First-principles data

the gas-phase reaction GeH3(nPr) → GeH3 + nPr was studied in ωB97M-V//PBE0-D3(BJ), where its bond strength as the dissociation enthalpy at T = 298 K equals 310.5 kJ/mol, its Gibbs free energy of reaction at 298 K and 1 bar equals 258 kJ/mol, its Gibbs free energy of reaction at 500 K and 1 bar equals 222 kJ/mol and its Gibbs free energy of reaction at 700 K and 1 bar equals 186 kJ/mol. the gas-phase reaction InF(OH)2 → In(OH)2 + F was studied in ωB97M-V//PBE0-D3(BJ) (remark: not checked against measurements), where its bond strength as the dissociation enthalpy at T = 298 K equals 448.4 kJ/mol, its Gibbs free energy of reaction at 298 K and 1 bar equals 409 kJ/mol, its Gibbs free energy of reaction at 500 K and 1 bar equals 381 kJ/mol and its Gibbs free energy of reaction at 700 K and 1 bar equals 353 kJ/mol. the gas-phase reaction GaMeF2 → GaMeF + F was studied in CCSD(T)//PBE0-D3(BJ) (remark: not checked against measurements), where its bond strength as the dissociation enthalpy at T = 298 K equals 539.4 kJ/mol. Within CCSD(T)//PBE0-D3(BJ), the gas-phase reaction Zr(CF3)(OMe)3 → Zr(OMe)3 + CF3 (remark: not checked against measurements) is found to have a bond strength as the dissociation enthalpy at T = 298 K of 312.8 kJ/mol. Within ωB97M-V//PBE0-D3(BJ), the gas-phase reaction AlMe(NH2)2 → AlMe(NH2) + NH2 (remark: not checked against measurements) is found to have a bond strength as the dissociation enthalpy at T = 298 K of 460.2 kJ/mol, a Gibbs free energy of reaction at 298 K and 1 bar of 411 kJ/mol, a Gibbs free energy of reaction at 500 K and 1 bar of 378 kJ/mol and a Gibbs free energy of reaction at 700 K and 1 bar of 346 kJ/mol. the gas-phase reaction In(SiMe3)3 → In(SiMe3)2 + SiMe3 was studied in ωB97M(2)//PBE0-D3(BJ) (remark: not checked against measurements), where its bond strength as the dissociation enthalpy at T = 298 K equals 257.0 kJ/mol. Within ωB97M-V//PBE0-D3(BJ), the gas-phase reaction Cr(CO)5(NH3) → Cr(CO)4(NH3) + CO (remark: this method missed its lab check) is found to have a bond strength as the dissociation enthalpy at T = 298 K of 138.8 kJ/mol, a Gibbs free energy of reaction at 298 K and 1 bar of 87 kJ/mol, a Gibbs free energy of reaction at 500 K and 1 bar of 51 kJ/mol and a Gibbs free energy of reaction at 700 K and 1 bar of 15 kJ/mol. the gas-phase reaction InHI2 → InHI + I was studied in PBE0-D3(BJ) (remark: not checked against measurements), where its bond strength as the dissociation enthalpy at T = 298 K equals 268.9 kJ/mol and its reaction entropy at 298 K and 1 bar equals 133 J/(mol K). the gas-phase reaction CaCl2 → CaCl + Cl was studied in ωB97M-V//PBE0-D3(BJ) (remark: not checked against measurements), where its bond strength as the dissociation enthalpy at T = 298 K equals 491.7 kJ/mol, its Gibbs free energy of reaction at 298 K and 1 bar equals 457 kJ/mol, its Gibbs free energy of reaction at 500 K and 1 bar equals 431 kJ/mol and its Gibbs free energy of reaction at 700 K and 1 bar equals 405 kJ/mol. the gas-phase reaction BCl2(acac) → BCl(acac) + Cl (acac: acetylacetonato) was studied in r²SCAN-D4//PBE0-D3(BJ) (remark: not checked against measurements), where its bond strength as the dissociation enthalpy at T = 298 K equals 320.7 kJ/mol. the gas-phase reaction GeMe3(NMe2) → GeMe3 + NMe2 was studied in r²SCAN-D4//PBE0-D3(BJ) (remark: not checked against measurements), where its bond strength as the dissociation enthalpy at T = 298 K equals 287.2 kJ/mol. the gas-phase reaction AlCl2(NEt2) → AlCl2 + NEt2 was studied in ωB97M(2)//PBE0-D3(BJ) (remark: not checked against measurements), where its bond strength as the dissociation enthalpy at T = 298 K equals 389.8 kJ/mol. Within PBE0-D3(BJ), the gas-phase reaction GaH2Et → GaH2 + Et (remark: not checked against measurements) is found to have a bond strength as the dissociation enthalpy at T = 298 K of 284.2 kJ/mol and a reaction entropy at 298 K and 1 bar of 167 J/(mol K). the gas-phase reaction SiMe3(NH2) → SiMe2(NH2) + Me was studied in ωB97M(2)//PBE0-D3(BJ), where its bond strength as the dissociation enthalpy at T = 298 K equals 388.5 kJ/mol. Within r²SCAN-D4//PBE0-D3(BJ), the gas-phase reaction WF3(OH)3 → WF2(OH)3 + F is found to have a bond strength as the dissociation enthalpy at T = 298 K of 488.9 kJ/mol. Within ωB97M-V//PBE0-D3(BJ), the gas-phase reaction MoCp2H2 → MoCp2H + H (remark: not checked against measurements) is found to have a bond strength as the dissociation enthalpy at T = 298 K of 275.5 kJ/mol, a Gibbs free energy of reaction at 298 K and 1 bar of 238 kJ/mol, a Gibbs free energy of reaction at 500 K and 1 bar of 213 kJ/mol and a Gibbs free energy of reaction at 700 K and 1 bar of 187 kJ/mol. the gas-phase reaction IrI2 → IrI + I was studied in ωB97M-V//PBE0-D3(BJ) (remark: not checked against measurements; spin-orbit coupling is treated only roughly), where its bond strength as the dissociation enthalpy at T = 298 K equals 259.1 kJ/mol, its Gibbs free energy of reaction at 298 K and 1 bar equals 220 kJ/mol, its Gibbs free energy of reaction at 500 K and 1 bar equals 192 kJ/mol and its Gibbs free energy of reaction at 700 K and 1 bar equals 163 kJ/mol. Within ωB97M-V//PBE0-D3(BJ), the gas-phase reaction CrCp(CO)2(NO) → CrCp(CO)2 + NO (remark: not checked against measurements; unsure, as CCSD(T) disagrees) is found to have a bond strength as the dissociation enthalpy at T = 298 K of 206.5 kJ/mol, a Gibbs free energy of reaction at 298 K and 1 bar of 150 kJ/mol, a Gibbs free energy of reaction at 500 K and 1 bar of 111 kJ/mol and a Gibbs free energy of reaction at 700 K and 1 bar of 73 kJ/mol. Within r²SCAN-D4//PBE0-D3(BJ), the gas-phase reaction SnMe3(dmp) → SnMe3 + dmp (dmp: 3-dimethylaminopropyl) (remark: not checked against measurements) is found to have a bond strength as the dissociation enthalpy at T = 298 K of 255.6 kJ/mol. the gas-phase reaction Bi(NH2)3 → Bi(NH2)2 + NH2 was studied in ωB97M(2)//PBE0-D3(BJ) (remark: not checked against measurements), where its bond strength as the dissociation enthalpy at T = 298 K equals 250.4 kJ/mol. Within r²SCAN-D4//PBE0-D3(BJ), the gas-phase reaction AsCl2(NEtMe) → AsCl2 + NEtMe (remark: not checked against measurements) is found to have a bond strength as the dissociation enthalpy at T = 298 K of 226.5 kJ/mol. the gas-phase reaction PH2(tBu) → PH(tBu) + H was studied in r²SCAN-D4//PBE0-D3(BJ), where its bond strength as the dissociation enthalpy at T = 298 K equals 328.3 kJ/mol. Within PBE0-D3(BJ), the gas-phase reaction MgCp2(CO) → MgCp2 + CO (remark: not checked against measurements; a ligand is only loosely held) is found to have a bond strength as the dissociation enthalpy at T = 298 K of 5.0 kJ/mol and a reaction entropy at 298 K and 1 bar of 83 J/(mol K). the gas-phase reaction MoO2Br2 → MoO2Br + Br was studied in PBE0-D3(BJ), where its bond strength as the dissociation enthalpy at T = 298 K equals 350.4 kJ/mol and its reaction entropy at 298 K and 1 bar equals 148 J/(mol K).